Computed values

Calculations on Mo4Mn5CrCo2 (C2/m) with DFT (r2SCAN) yield an avg. NN distance at the Co site (6 neighbors) of 2.378 Å. With DFT (r2SCAN), we obtain for CrCoTlO$_{6}$ (P312) (keeping the TlIrCrO$_{6}$ lattice) an avg. NN distance at the Co site (6 neighbors) of 1.895 Å. With DFT (r2SCAN), we obtain for Co$_{2}$Se$_{3}$ (P2$_{1}$/m) an avg. NN distance at the Co site (6 neighbors) of 2.395 Å.